HfZrO4 (space group Pc), Mg on Hf's site next to interstitial H, net spin 1 μB at charge 0 and 0 μB at charge -1, in a metastable form at charge -1 by HISS (remark: one charge is never the lowest (negative U); such values missed their lab check) -> relaxation energy in charge state 0, from the equilibrium geometry of charge state -1 1.52 eV, Huang–Rhys factor S for relaxation in charge state 0 from the geometry of charge state -1 39, ħΩ (charge 0, 0/-1 configuration coordinate) 34 meV, relaxation energy in charge state -1, from the equilibrium geometry of charge state 0 1.60 eV, Huang–Rhys factor S for relaxation in charge state -1 from the geometry of charge state 0 37, ħΩ (charge -1, 0/-1 configuration coordinate) 39 meV
acac dissociation from adsorbed Al(acac)(CH₃) to Al(CH₃)* + acac* on Ru(10-11), acac: acetylacetonate by RPBE//rev-vdW-DF2 (remark: this method puts whole depositions too far uphill) -> reaction energy relative to isolated adsorbed species, without coadsorbate interactions 0.36 eV
niobium diboride (space group P6/mmm), nickel diffusing by the vacancy mechanism, on the Nb sublattice, in a pair with one Nb vacancy by PBEsol on r²SCAN geometries (remark: not checked against measurements; activation energies built on it missed their lab check) -> barrier to migration parallel to the (001) plane 4.96 eV, upper bound on the migration barrier for three-dimensional diffusion 7.46 eV, peak energy of the highest impurity–vacancy exchange step, measured from the most strongly bound impurity–vacancy pair 4.96 eV
amorphous indium-zinc oxide (5:1 In:Zn), O atom (neighbours In at 2.05 Å (which has 5 O), In at 2.06 Å (5 O), In at 2.14 Å (5 O)), quenched structure 2, no defects, broadening of 1 eV, energy axis shifted so the ZnO peak matches experiment by r²SCAN with half a core hole (remark: such values missed their lab check; a learned potential made the glass) -> O K-edge onset energy (σ = 0.25 Mb) 531.19 eV, O K-edge XAS centroid (528–548 eV) 538.50 eV, O K-edge NEXAFS peak position (1st of 5) 533.6 eV, energy of the 2nd of 5 maxima in the oxygen K-edge X-ray absorption spectrum 536.1 eV, E_peak (O K-edge absorption, peak 3 of 5) 538.9 eV, O K-edge XAS peak position (4th of 5 peaks) 541.1 eV
surface-hydroxylated m-ZrO₂(-111) (4.5 OH_br/nm²), surface Zr atom (bonded to 7 O, and to O of the adsorbate; 1.2 Å below the adsorbate-free surface's top heavy atom) beside intact adsorbed CoCp(CO)2, surface concentration Γ = 0.75 nm⁻² by r²SCAN on r²SCAN+rVV10 geometries -> Bader atomic charge q(Zr) in the electronic ground state 2.69 e
Ir(C₂H₄)₂(C5H7O2) on O-precovered Ir(211) (7.7 O per nm²), 1.82 nm² cell, acac: acetylacetonate by RPBE//rev-vdW-DF2 (remark: the same calculation in rev-vdW-DF2 missed its lab check on clean surfaces) -> adsorption energy E_ads (negative = bound) 0.12 eV
the second transition state in the aqueous cleavage of the Ge-Ge bond of GeH2(OH)-GeH3 (a cluster model of germanium) by HF2⁻ with NH4⁺, 3 further explicit waters, etchant at 1 mol/L, its parts already together, direct path with no adduct; at this point: H transfer by ωB97M-V/SMD//B3LYP-D4 -> IAO partial charge of the central Ge 1.24 e, leaving Ge atom charge (IAO) -0.18 e
antipolar orthorhombic (Pbca) HfO2 with Ho on 12.5% of the cation sites and compensating vacancies on 3.12% of the O sites, stress-free, one quasi-random Hf28Ho4O62 cell by PBEsol (remark: not checked against measurements) -> minimum pseudocubic lattice parameter 5.039 Å, median of the three pseudocubic lattice parameters 5.105 Å, longest pseudocubic lattice parameter 5.240 Å
In-Ga-Zn oxide (amorphous, 2:1:2 metal atomic ratio), Zn atom (with a share of the trapped electrons; neighbours O at 2.05, 2.07 and 2.13 Å; nearest metal Ga at 2.46 Å; 1.16 Å from the defect) at an O vacancy (charge 0; the missing O was bonded to 1 Ga and 3 Zn; nearest metals Zn at 1.2 Å, Ga at 1.9 Å, Zn at 2.3 Å, Zn at 2.6 Å and Zn at 3.6 Å) by r2SCAN (remark: not checked against measurements; a learned potential made the glass; with the core hole its sign may differ) -> initial-state zinc 1s core-electron binding energy minus its mean value in the film without defects 0.96 eV, initial-state ΔBE(Zn 1s) vs. the same atom without the defect 1.19 eV
Ga7AlAs8 (space group F-43m), Zr on Al's site, an ordered alloy by r²SCAN with HSE06 band edges (remark: such peaks were too low in GaN; this method missed its lab check on levels) -> PL peak position for radiative hole capture by the 0 charge state 1.04 eV
hydroxylated α-Al₂O₃(0001) (15.3 bridging OH nm⁻²), reaction O-SiH3* + H2O → O-SiH2(OH)* + H2 (co-reactant's ligand exchange; following O-H* + SiH3(NiPr2) → O-SiH3* + HNiPr2; the grafted Si is bonded to one O of the surface), periodic cell with a 1.37 nm² cross section by transition-state theory on rev-vdW-DF2//r²SCAN+rVV10 (remark: r2SCAN+rVV10 missed its lab check on barriers) -> log10 of the reaction rate per free site (s⁻¹) from the gas phase at 1 Torr and 100 °C -11.2, log10 of the reaction rate per free site (s⁻¹) from the gas phase at 1 Torr and 200 °C -8.6, log10 of the reaction rate per free site (s⁻¹) from the gas phase at 1 Torr and 300 °C -6.9, log10 of the reaction rate per free site (s⁻¹) from the gas phase at 1 Torr and 400 °C -5.8, common logarithm of the rate coefficient in s⁻¹ for reaction from the adsorbed state at T = 100 °C -8.7, common logarithm of the rate coefficient in s⁻¹ for reaction from the adsorbed state at T = 200 °C -4.5
(0001)-oriented AlN with three-quarters of a monolayer of fluorine atoms, referenced to the topmost aluminum layer, F atom (bonded to W; F-W 1.80 Å; one of 3 alike) of intact adsorbed WF6, surface concentration Γ = 1.00 nm⁻² by r²SCAN on r²SCAN+rVV10 geometries (remark: the slab has an unscreened polarization field; a bond of the surface opens; less sure, as electrons probably drifted into a level that the hole pulls down) -> Bader charge of F with the core hole (hole charge included) 0.09 e, increase in the adsorbate's Bader electron population with the core hole (an overestimate of the charge transfer) 0.20
GaP (space group P63mc), wurtzite structure by r2SCAN -> net Bader charge of Ga on the site with 4 P nearest neighbors 0.91 e, net Bader charge of P on the site with 4 Ga nearest neighbors -0.91 e
trigonally bonded (sp²) a-BN, reaction B-N + H2S → B-SH + H-N of one molecule with one B-N bond, one typical bond, r = 1.46 Å, θ(B–N–B) = 121°/129° to it, nearest neighbors of attacked B: 3 N, of leaving N: 3 B by transition-state theory on r²SCAN+rVV10 (remark: not checked against measurements; the glass is a bond-switching model; may be several orders of magnitude too high; no tunnelling or back reaction) -> log10 rate coefficient (s⁻¹, molecule already at the bond, 25 °C) -18.2, log10 of the number of reactions per bond per second at 25 °C when equilibrated with the gas at 1 bar -18.4
isolated W adatom on Ti(0001) under 1.5% biaxial compressive strain by PBEsol (remark: not checked against measurements; the program warned about an electronic state; functionals disagree on its spin) -> adatom migration barrier for hopping in the most favorable direction 0.202 eV
clean GaN(10-10), ordered monolayer of the phosphonic acid C12H24F3O3P (R-PO(OH)2 → RPO3H* + H*, R = 12,12,12-trifluorododecyl, H* on a surface anion), coverage 3.04 molecules nm⁻², 1 per surface cell by rev-vdW-DF2 (remark: this kind of calculation missed its lab check; protons moved, so the layer isn't quite the equation's product) -> z_max(molecules) − z_max(uncoated surface), excluding H atoms 12.9 Å
MoBr₄ on the Si-terminated (110) surface of Mo₅Si₃ by detailed balance with unit sticking on r²SCAN+rVV10//rev-vdW-DF2 (remark: the same calculation in rev-vdW-DF2 missed its lab check on binding energies; some starts fell apart, so it may be short-lived) -> log10 of the desorption rate constant in s⁻¹ at 200 °C -13.2, log10 of the desorption rate constant in s⁻¹ at 300 °C -7.8, log10 of the desorption rate constant in s⁻¹ at 400 °C -4.0
ligand-exchange pathway from Al(CH₃)₂Cl + SiF₄ to Al(CH₃)ClF + SiF₃CH₃ in the gas phase by transition-state theory with Eckart tunneling on ωB97M-V//ωB97X-D3(BJ) (remark: not checked against measurements) -> log10 per-collision reaction probability (HPL, 100 °C) -11.3, log10 per-collision reaction probability (HPL, 200 °C) -10.1, log10 per-collision reaction probability (HPL, 300 °C) -9.3, log10 per-collision reaction probability (HPL, 400 °C) -8.7
wurtzite zinc monoxide (space group P6₃mc), migration of the platinum interstitial, path: the lowest for long-range travel within one plane, charge +1 by r2SCAN (remark: a rival form or path lies close; the supercell may bias an open shell's anisotropy; not checked against measurements) -> rate of change of the diffusion barrier with equibiaxial tensile strain in the (001) plane -32 meV/%, min. dE_m/dε over orientations (uniaxial stress ∥ [100], tensile ε > 0) -31 meV/%, maximum strain derivative of the migration barrier over orientations, uniaxial stress along [100] (tensile strain positive) 6 meV/%
the gas-phase oxidative addition MoBr4 + H2O → MoH(OH)Br4 by ωB97M-V//ωB97X-D3(BJ) (remark: this method missed its lab check on transition metals' reaction enthalpies; a species has a lower, rearranged form; the path may end in a higher isomer of the product) -> ΔH_rxn at 298 K 132.4 kJ mol⁻¹, Gibbs free energy of the products relative to the reactants at 100 °C and 1 bar 189.4 kJ mol⁻¹, Gibbs free energy of the products relative to the reactants at 200 °C and 1 bar 204.2 kJ mol⁻¹, Gibbs free energy of the products relative to the reactants at 300 °C and 1 bar 218.7 kJ mol⁻¹, Gibbs free energy of the products relative to the reactants at 400 °C and 1 bar 233.0 kJ mol⁻¹
Ge_ad on free-standing ML 2H-MoTe₂ by rev-vdW-DF2 (remark: not checked against measurements) -> formation energy when neutral (from diamond-structure Ge) 2.54 eV
splitting of chemisorbed CH₃N(CH₂)CH₂ into adsorbed CH₃N(CH)CH₂ and a hydrogen adatom on Al-terminated Ni₂Al₃(10-11) by rev-vdW-DF2 -> C-H bond length in the transition state (breaking bond) 1.64 Å, magnitude of the imaginary frequency at the transition state in the rigid-slab approximation 592 1/cm, q_Bader(ads) at the TS -1.52 e, zero-point vibrational energy correction to the forward reaction barrier -0.17 eV
In-Ga-Zn oxide (amorphous, 10:1:1 metal atomic ratio), In atom (bonded to 5 O at 2.11 to 2.33 Å), quenched structure 6, no defects by r2SCAN (remark: such values missed their lab check, which had only other elements; a learned potential made the glass; the sign means little, as η is near 1) -> nuclear quadrupole interaction constant C_Q(¹¹⁵In) 175 MHz, EFG asymmetry parameter η 0.93
InGaZnO₄ (amorphous, 6.9 surface OH per nm²), surface O atom (bonded to Zn and Ga, and to Si of the adsorbate; 0.5 Å below the adsorbate-free surface's top heavy atom) beside intact adsorbed SiH2(NHtBu)2, surface concentration Γ = 0.43 nm⁻² by r²SCAN+rVV10 (remark: one small patch, and a learned potential made the glass; the surface is metastable, as it has a lower form; a bond of the surface opens) -> oxygen–zinc bond length 1.92 Å, oxygen–gallium bond length 1.95 Å, oxygen–silicon bond distance to the adsorbate 1.71 Å